Calculated properties

| Crystal | Space group | Theory | Calculated smallest direct band-gap energy E<sub>g</sub>,dir [eV] | Calculated fundamental gap including spin–orbit effects [eV] |
|---|---|---|---|---|
| ordered SrTe<sub>0.5</sub>Se<sub>2.5</sub> | #35 | HSE06 hybrid DFT | 1.91 | 1.76 |